First-principles data

| Crystal | Symmetry | Method | Result |
|---|---|---|---|
| D022 TaPd3 | I4/mmm | r²SCAN | calculated density 13.68 g/cm³; energy relative to the most stable decomposition products -53 meV atom⁻¹; cohesive energy (E_coh) 5.55 eV atom⁻¹; total DOS at the Fermi energy 0.33 per eV per atom |
| Fe2Ni | No. 63 | r²SCAN | calculated density 8.15 g/cm³; energy relative to the most stable decomposition products 37 meV atom⁻¹; cohesive energy (E_coh) 4.70 eV atom⁻¹; total DOS at the Fermi energy 0.41 per eV per atom |
| B18H16S2 | No. 14 | r²SCAN | calculated density 1.12 g/cm³; energy relative to the most stable decomposition products 68 meV atom⁻¹; cohesive energy (E_coh) 4.40 eV atom⁻¹ |
| Bi2MgTiO6 | No. 146 | r2SCAN+rVV10 | calculated density 7.85 g/cm³; energy relative to the most stable decomposition products 6 meV atom⁻¹; cohesive energy (E_coh) 5.21 eV atom⁻¹ |
| Sc4TaN5 | Immm | r²SCAN | calculated density 6.47 g/cm³; energy relative to the most stable decomposition products 37 meV atom⁻¹; cohesive energy (E_coh) 6.83 eV atom⁻¹; total DOS at the Fermi energy 0.17 per eV per atom |
| Li5Fe3Ti2O10 | P1 | r²SCAN | calculated density 4.20 g/cm³; energy relative to the most stable decomposition products 37 meV atom⁻¹; cohesive energy (E_coh) 5.34 eV atom⁻¹ |
| CaAlSi2 | P-3m1 | r²SCAN | calculated density 2.43 g/cm³; energy relative to the most stable decomposition products 25 meV atom⁻¹; cohesive energy (E_coh) 4.11 eV atom⁻¹; total DOS at the Fermi energy 0.16 per eV per atom |
| Ti5Fe3 | No. 229 | r²SCAN | calculated density 5.79 g/cm³; energy relative to the most stable decomposition products 87 meV atom⁻¹; cohesive energy (E_coh) 4.76 eV atom⁻¹; total DOS at the Fermi energy 0.72 per eV per atom |
| Ba3Ga3NbSi2O14 | No. 150 | r²SCAN | calculated density 5.03 g/cm³; energy relative to the most stable decomposition products -14 meV atom⁻¹; cohesive energy (E_coh) 5.93 eV atom⁻¹ |
| FeNi5P | No. 123 | r²SCAN | calculated density 8.05 g/cm³; energy relative to the most stable decomposition products 10 meV atom⁻¹; cohesive energy (E_coh) 4.77 eV atom⁻¹; total DOS at the Fermi energy 0.24 per eV per atom |
| KNdPdO3 | C2/m | r2SCAN+U+rVV10 | calculated density 6.10 g/cm³ |
| antipovite (Cu5O2(PO4)2) | - | r2SCAN+U+rVV10 | calculated density 4.89 g/cm³; energy relative to the most stable decomposition products 13 meV atom⁻¹ |